We ran HSE06 on an O vacancy next to 2 substitutional N on 2 neighboring O sites, near the interface of amorphous HfO2 on amorphous In2O3 (1.0 Å into the a-HfO2 from interface 1) (remark: one site in one model; involves a charge at which two N have bonded as N2 or its anion; the defect moves or rebonds away from this site; its depth differs with its charge) and found that its net spin moment (charge state +6) is 0.00 μB. When an N vacancy near the interface of SiO2 on the polar faces of Al0.25Ga0.75N (3.2 Å into the Al0.25Ga0.75N from interface 2, the N face, (000-1), of Al0.25Ga0.75N against SiO2, at a site bonded to 2 Al + 2 Ga) is calculated with HSE06 (remark: one site in one model), the net spin moment (charge state +1) is 0.00 μB and the shortest distance across the vacancy, Al-Ga (charge state +1) is 3.00 Å. When S on Si's site near the interface of pseudomorphic Si0.75Ge0.25 on Si(001) (in Si0.75Ge0.25, 2.1 Å from interface 1, bonded to 4 Si atoms) is calculated with HSE06 (remark: one site in one model), the net spin moment (charge state +1) is 1 μB, the length of the S atom's shortest bond, to Si (charge state +1) is 2.314 Å, the intrinsic atomic orbital (IAO) charge of the S atom (charge state +1) is -0.15 e and the largest Hirshfeld spin of one atom, on Si (charge state +1) is 0.39 μB. When an O vacancy with added F near the interface of orthorhombic Hf0.5Zr0.5O2(100) on amorphous Al2O3 (0.0 Å into the amorphous Al2O3 from interface 1) is calculated with HSE06 (remark: one site in one model), the net spin moment (charge state +1) is 0.00 μB, the length of the F atom's shortest bond, to Hf (charge state +1) is 2.156 Å and the intrinsic atomic orbital (IAO) charge of the F atom (charge state +1) is -0.48 e. We ran HSE06 on the indium vacancy near the interface between Al2O3 and As-terminated In0.5Ga0.5As(001) (8.4 Å from interface 2 on the In0.5Ga0.5As side, lower As-terminated In0.5Ga0.5As (001) abutting Al2O3, 4×As coordination) (remark: one site in one model; the defect moves or rebonds away from this site) and found that its net spin moment (charge state +2) is 1 μB, its shortest distance across the vacancy, As-As (charge state +2) is 2.47 Å and its largest Hirshfeld spin of one atom, on In (charge state +2) is 0.32 μB. When the La_Si defect near the polar-face SiO2/4H-SiC interface (in 4H-SiC at a depth of 0.9 Å from its C-face (000-1) interface with SiO2 (no. 2), 4 C in the site's first shell) is calculated with HSE06 (remark: one site in one model; its depth differs with its charge), the net spin moment (charge state -3) is 0.00 μB, the length of the La atom's shortest bond, to O (charge state -3) is 2.103 Å and the intrinsic atomic orbital (IAO) charge of the La atom (charge state -3) is 1.22 e. When Mg on Hf's site near the interface of amorphous HfO2 on amorphous InGaZn4O7 (0.7 Å into the amorphous HfO2 from interface 1, at a site bonded to 5 O) is calculated with HSE06 (remark: one site in one model), the net spin moment (charge state +1) is 1 μB, the length of the Mg atom's shortest bond, to O (charge state +1) is 1.943 Å, the intrinsic atomic orbital (IAO) charge of the Mg atom (charge state +1) is 1.62 e and the largest Hirshfeld spin of one atom, on O (charge state +1) is 0.59 μB. When 1H-WS2 monolayer (free-standing) with two nearest-possible S vacancies on opposite faces, plus one Br atom (at the transition state for permeation) is calculated with HSE06-D3(BJ) on r2SCAN+rVV10 geometries (remark: bonds of the sheet break open; new bonds form within the sheet; an electronic state is unsure), the net spin moment is 1 μB and the computed gap between the filled and empty levels at Γ (in a periodic sheet of 79 atoms) is 0.91 eV. When interstitial hydrogen near the Si3N4/Si(111) heterointerface (4.1 Å on the Si side of interface 2, coordinated by 2 Si at charge +1 and by 1 Si at charge -1) is calculated with HSE06 (remark: one site in one model), the net spin moment (charge state +1) is 0.00 μB, the length of the H atom's shortest bond, to Si (charge state +1) is 1.621 Å and the intrinsic atomic orbital (IAO) charge of the H atom (charge state +1) is -0.13 e. We ran HSE06 on interstitial H near the interface of Al2O3 on Ge(001) (3.9 Å into the Ge from interface 1, the upper (001) face of Ge against Al2O3, bonded to 2 Ge at charge +1, bonded to 1 Ge at charge -1) (remark: one site in one model) and found that its net spin moment (charge state -1) is 0.00 μB, its length of the H atom's shortest bond, to Ge (charge state -1) is 1.664 Å and its intrinsic atomic orbital (IAO) charge of the H atom (charge state -1) is -0.17 e. We ran HSE06 on interstitial O near the interface of orthorhombic Hf0.5Zr0.5O2(100) on amorphous SiO2 (4.8 Å into the amorphous SiO2 from interface 1, bonded to 2 Si at charge 0, bonded to 2 Si at charge -2) (remark: one site in one model; the defect moves or rebonds away from this site; its depth differs with its charge) and found that its net spin moment (charge state -2) is 0.00 μB, its length of the O atom's shortest bond, to Si (charge state -2) is 1.586 Å and its intrinsic atomic orbital (IAO) charge of the O atom (charge state -2) is -0.92 e. When Ga-on-As substitution close to the interface of a pseudomorphic In0.5Ga0.5As layer on InP(001) (d_int = 1.0 Å in In0.5Ga0.5As (interface #1), 1NN shell: 1 Ga, 3 In) is calculated with HSE06 (remark: one site in one model), the net spin moment (charge state +2) is 0.00 μB, the length of the Ga atom's shortest bond, to Ga (charge state +2) is 2.418 Å and the intrinsic atomic orbital (IAO) charge of the Ga atom (charge state +2) is -0.01 e. When a vacancy on the Si site near the interface of HfO2/SiO2 on Si0.5Ge0.5(001) pseudomorphic to Si (at 7.4 Å into Si0.5Ge0.5 off interface 1, the Si0.5Ge0.5 (001) upper face bordering SiO2, with bonds to 4 Si) is calculated with HSE06 (remark: one site in one model), the net spin moment (charge state 0) is 0.00 μB and the shortest distance across the vacancy, Si-Si (charge state 0) is 2.82 Å. We ran HSE06 on As on Si's site with added H near the interface of SiO2 on Si0.75Ge0.25(001) strained to Si (at a depth of 3.5 Å in the Si0.75Ge0.25 from interface 1) (remark: one site in one model; the passivant doesn't stay bonded at the defect; its depth differs with its charge) and found that its net spin moment (charge state 0) is 0.00 μB. When Cr_ad on free-standing ML InSe is calculated with HSE06 (remark: such sites, shapes and spins missed their lab check), the net spin moment (charge +2) is 4 μB, the distance from the Cr atom to its nearest neighbour, Se (charge +2) is 2.48 Å, the height of the Cr atom above the sheet's outer atomic plane (charge +2) is 1.08 Å, the Bader charge of the Cr atom (charge +2) is 1.14 e, the net spin moment (charge +1) is 5 μB and the distance from the Cr atom to its nearest neighbour, Se (charge +1) is 2.66 Å. When a NH-decorated O vacancy near the interface of orthorhombic HfO2(100) on an amorphous SiO2 layer (at a depth of 0.3 Å in orthorhombic HfO2, measured from interface 1) is calculated with HSE06 (remark: one site in one model), the net spin moment (charge state 0) is 0.00 μB. When Ga vacancy near the interface of coherently strained Al0.25Ga0.75N on GaN(0001) (in Al0.25Ga0.75N, 6.1 Å from interface 2 (GaN (000-1), N face, against Al0.25Ga0.75N), 4 N neighbours) is calculated with HSE06 (remark: one site in one model; the defect moves or rebonds away from this site), the net spin moment (charge state +4) is 1 μB, the shortest distance across the vacancy, N-N (charge state +4) is 1.26 Å and the largest Hirshfeld spin of one atom, on N (charge state +4) is 0.75 μB. We ran HSE06-D3(BJ) on r2SCAN+rVV10 geometries on one He atom on free-standing monolayer 1H-MoS2 with a vacancy of one Mo and all its six S neighbours (in its physisorption well) and found that its net spin moment is 6 μB, its size of the largest atomic moment that opposes the main one (in its PAW sphere) is 0.20 μB, its size of the largest atomic moment (in its PAW sphere) is 1.12 μB and its computed gap between the filled and empty levels at Γ (in a periodic sheet of 74 atoms) is 0.70 eV. We ran HSE06 on interstitial B near the interface of HfO2/SiO2 on Si(001) (model 2) (0.0 Å into the amorphous SiO2 from interface 3, the second interface of SiO2 with HfO2, bonded to 2 O at charge +3, bonded to 2 Hf + 1 O at charge -1) (remark: one site in one model; a little of the charge lies in the stack's own bands; has a partly filled orbital) and found that its net spin moment (charge state -1) is 0.00 μB, its length of the B atom's shortest bond, to O (charge state -1) is 1.388 Å, its intrinsic atomic orbital (IAO) charge of the B atom (charge state -1) is -0.31 e and its largest Hirshfeld spin of one atom, on B (charge state -1) is 0.10 μB. We ran HSE06 on an O atom replacing the N of an N dangling bond backed by two Si, near the Si3N4 interface on polar Al0.25Ga0.75N faces (1.8 Å deep in a-Si3N4 on N-face Al0.25Ga0.75N (000-1), interface 2) (remark: one site in one model; the defect moves or rebonds away from this site) and found that its net spin moment (charge state -2) is 0.00 μB, its length of the O atom's shortest bond, to Si (charge state -2) is 1.535 Å and its intrinsic atomic orbital (IAO) charge of the O atom (charge state -2) is -1.00 e. We ran HSE06 on near-interface C_O plus H in an a-Al2O3/a-InGaZnO4 stack (0.1 Å into the a-InGaZnO4 from interface 2) (remark: one site in one model; its depth differs with its charge) and found that its net spin moment (charge state +2) is 1 μB and its largest Hirshfeld spin of one atom, on C (charge state +2) is 0.42 μB. When near-interface N_O plus F in an a-SiO2/a-InGaZnO4 stack (6.5 Å into the a-InGaZnO4 from interface 1) is calculated with HSE06 (remark: one site in one model; its depth differs with its charge), the net spin moment (charge state -1) is 1 μB and the largest Hirshfeld spin of one atom, on N (charge state -1) is 0.81 μB. When an As dangling bond (backed by two Ga and one Al) with added NH2 near the interface of Al2O3 on As-terminated GaAs(001) (GaAs side of interface 2 with Al2O3 (lower GaAs(001) face, As-terminated), distance 1.0 Å) is calculated with HSE06 (remark: one site in one model; the passivant also bonds to other atoms), the net spin moment (charge state 0) is 0.00 μB. When near-interface As vacancy in HfO2/GaAs(110) (distance into GaAs from interface 1 of 0.9 Å, interface 1 being the upper (110) face of GaAs against HfO2, neighbours 3 Ga + 1 Hf) is calculated with HSE06 (remark: one site in one model; the defect moves or rebonds away from this site), the net spin moment (charge state -2) is 1 μB, the shortest distance across the vacancy, Ga-Ga (charge state -2) is 2.59 Å and the largest Hirshfeld spin of one atom, on As (charge state -2) is 0.35 μB. When oxygen interstitial near the heterointerface of an amorphous Al2O3 film on amorphous In3GaZn2O8 (distance 2.3 Å into a-Al2O3 from interface 1, bonding: 2 O (q = +2), 1 Al + 1 In + 1 Zn (q = -2)) is calculated with HSE06 (remark: one site in one model; its depth differs with its charge), the net spin moment (charge state -2) is 0.00 μB, the length of the O atom's shortest bond, to Al (charge state -2) is 1.722 Å and the intrinsic atomic orbital (IAO) charge of the O atom (charge state -2) is -1.03 e. We ran HSE06 on an In vacancy near the interface of HfO2 on an In-terminated InAs(001) surface (3.5 Å into the InAs from interface 2, the lower cation-terminated (001) face of InAs against HfO2, at a site bonded to 4 As) (remark: one site in one model) and found that its net spin moment (charge state -3) is 0.00 μB and its shortest distance across the vacancy, As-As (charge state -3) is 3.55 Å. When a missing oxygen atom near the interface of o-HfO2(100) on a-Al2O3 (distance from interface 1 into o-HfO2: 0.8 Å, site bonded to 1 aluminum and 2 hafnium atoms) is calculated with HSE06 (remark: one site in one model), the net spin moment (charge state 0) is 0.00 μB and the shortest distance across the vacancy, Al-Hf (charge state 0) is 2.89 Å. We ran HSE06 on interstitial O near the interface of amorphous La2O3 on amorphous SiO2 (5.3 Å into the amorphous La2O3 from interface 1, bonded to 3 La + 1 O at charge +2, bonded to 4 La at charge -2) (remark: one site in one model) and found that its net spin moment (charge state -1) is 1 μB, its length of the O atom's shortest bond, to La (charge state -1) is 2.321 Å, its intrinsic atomic orbital (IAO) charge of the O atom (charge state -1) is -0.64 e and its largest Hirshfeld spin of one atom, on O (charge state -1) is 0.63 μB. When a Si vacancy with added 2 H near the interface of HfO2 on Si(001) (3.1 Å into the Si from interface 1, the upper (001) face of Si against HfO2) is calculated with HSE06 (remark: one site in one model; the passivant doesn't stay bonded at the defect; its depth differs with its charge), the net spin moment (charge state +3) is 1 μB and the largest Hirshfeld spin of one atom, on Si (charge state +3) is 0.49 μB. When an S vacancy with added N near the interface of amorphous HfO2 on monolayer WS2 (1.5 Å into the monolayer WS2 from interface 1) is calculated with HSE06+D3(BJ) (remark: one site in one model), the net spin moment (charge state 0) is 1 μB, the length of the N atom's shortest bond, to W (charge state 0) is 2.002 Å, the intrinsic atomic orbital (IAO) charge of the N atom (charge state 0) is -0.65 e and the largest Hirshfeld spin of one atom, on N (charge state 0) is 0.28 μB. When a Si vacancy defect near the (001) Si/Si4O5N2 interface (site with 4 bonded Si neighbours, 3.4 Å into Si from interface 1) is calculated with HSE06 (remark: one site in one model), the net spin moment (charge state +1) is 1 μB, the shortest distance across the vacancy, Si-Si (charge state +1) is 2.87 Å and the largest Hirshfeld spin of one atom, on Si (charge state +1) is 0.50 μB. We ran HSE06 on gallium interstitial near the heterointerface of an amorphous Al2O3 film on amorphous InGaZn4O7 (4.7 Å into the amorphous Al2O3 from interface 1, bonded to 5 O at charge +3, bonded to 1 Al + 2 O at charge +1) (remark: one site in one model) and found that its net spin moment (charge state +1) is 0.00 μB, its length of the Ga atom's shortest bond, to O (charge state +1) is 1.957 Å and its intrinsic atomic orbital (IAO) charge of the Ga atom (charge state +1) is 0.56 e.